First-principles data

amorphous SiO2 with 4.1 OH per nm², C atom (in C7H9O2Si; bonded to 3 H and O) of the adsorbed product of the step O-SiPh(OMe)2* + H2O → O-SiPh(OH)(OMe)* + MeOH (earlier: SiPh(OMe)3 binds at O-H and loses OMe as MeOH), coverage 0.69 per nm² by r2SCAN on r2SCAN+rVV10 geometries (remark: one small patch, and a learned potential made the glass; the surface is metastable, as it has a lower form; the product may have lower forms) -> Bader charge of C (ground state) 0.54 e, Bader charge of C (with the core hole, counting its charge) -0.56 e, adsorbate's gain of Bader electrons with the core hole (which overstates the charge transfer) 0.05